DFT-r2SCAN run on Pd3Sb [Fm-3m] finished: magnetic moment per atom = 0.00 μB/atom
DFT-PBE run on NbN (niobium nitride) [P6_3/mcm, no. 193] finished: magnetic moment per atom = 0.00 μB/atom